First-principles data

Al2NP (P3m1) was studied in PBE, where its ΔE_f equals -0.70 eV/atom.

A nanosheet of W2MoS5Se (Cm) (2 layers) was studied in PBE+D3(BJ) (remark: doubtful), where its electron affinity (EA) equals 4.18 eV.

Within PBEsol, substitutional La on the Sr site (LaSr) in SrF2 (I4/mmm) (under -2.25% of biaxial strain in the (001) plane, 1 in 8) is found to have a lattice constant a of 3.987 Å, a unit cell dimension c of 5.933 Å, an average bond length at the dopant site (8 nearest neighbors) of 2.457 Å and a relative change in mean atomic volume of 1.416 %.

a BaHgO2(11-20) slab (R-3m) (4.2 Å film) was studied in PBE, where its mean NN distance equals 2.106 Å, its separation of the film's two opposite outermost atomic planes equals 1.886 Å and its min. internuclear distance equals 1.965 Å.

Within MACE-MPA-0 (machine-learned potential), IrCoGeSi (P2_1) is found to have a Voigt–Reuss–Hill shear modulus of 78.67 GPa, an aggregate Young's modulus Y (VRH) of 210.5 GPa, an isotropic Poisson ratio (VRH) of 0.338, a polycrystalline longitudinal sound velocity of 5.320 km/s, a shear sound speed (polycrystalline) of 2.632 km/s and an elastic-constant Debye temperature T_D of 375.4 K.

Within SevenNet-0 (machine-learned potential), MgPbSSe (R3m) is found to have a Voigt–Reuss–Hill shear modulus of 25.48 GPa, an aggregate Young's modulus Y (VRH) of 66.86 GPa, an elastic stiffness c11 of 83.83 GPa, an elastic stiffness c12 of 40.08 GPa, an elastic stiffness c13 of 45.18 GPa and an elastic stiffness c33 of 111.1 GPa.

an In2PAs(11-20) slab (R3m) (10.7 Å film) was studied in HSE06, where its calculated energy gap equals 1.42 eV.

Within PBE, a ZB InP(1 1 0) slab (10.5 Å film) is found to have a mean NN distance of 2.556 Å, a separation of the film's two opposite outermost atomic planes of 8.866 Å and a min. internuclear distance of 2.534 Å.

Within PBEsol, a neutral Cu vacancy (site 1 of 2) in TiRhCu2Al8 (P422) (24-atom cell, from the pure elements) is found to have a defect formation energy of 1.57 eV.

Within r2SCAN+rVV10, Sc2Al3In3O12 (R3) (remark: doubtful: it includes the strain energy of another functional's geometry) is found to have a mixing energy relative to ScIn3O6 and ScAl3O6 in the R3 structure of 40.77 meV per atom.

Sr4Li4AlSn3 (P3m1) was studied in SevenNet-l3i5 (machine-learned potential), where its shear sound speed (polycrystalline) equals 1.952 km/s and its elastic-constant Debye temperature T_D equals 211.2 K.

an Ag2CuSn(0 1 0) slab (P2_1/m) (4.5 Å film) was studied in r2SCAN, where its mean NN distance equals 2.709 Å, its separation of the film's two opposite outermost atomic planes equals 2.551 Å and its min. internuclear distance equals 2.616 Å.